Simulation summary

When AlB2-type MnB2 (space group P6/mmm) (compare: mixture) is calculated with PBEsol against the same mixture relaxed again, the formation energy with respect to competing phases (PBEsol) is 93 meV atom⁻¹.
We ran PBEsol against the same mixture relaxed again on Gd2GaSbO7 (space group Imma, orthorhombic) (compare: mixture) and found that its formation energy with respect to competing phases (PBEsol) is -4 meV atom⁻¹.